First-principles data

wurtzite Al0.67Sc0.33N(0001) thin-film capacitor with its top and bottom Mo(110) electrodes shorted together, 8 cation planes thick, ordered alloy with zigzag chains of the rarer cation, bcc Mo strained to fit the film, abrupt single-domain model, with 1/3 N removed and 1/3 O added for each outermost cation at its top interface, polarized away from the top interface by PBEsol with a finer k-mesh on r2SCAN+rVV10 geometries (remark: not checked against measurements; includes any change in the interface's reconstruction) => ΔE relative to the stoichiometric interface, N2 and O2 references at 0 K, uncorrected -2.47 eV per N replaced
wurtzite Al0.67Sc0.33N(0001) thin-film capacitor with its top and bottom Pt(111) electrodes shorted together, 8 cation planes thick, ordered alloy with zigzag chains of the rarer cation, fcc Pt strained to fit the film, abrupt single-domain model, with 1 N removed and 1 O added for each outermost cation at its top interface, polarized away from the top interface by r2SCAN+rVV10 (remark: not checked against measurements; includes any change in the interface's reconstruction) => ΔE relative to the stoichiometric interface, N2 and O2 references at 0 K, uncorrected -3.18 eV per N replaced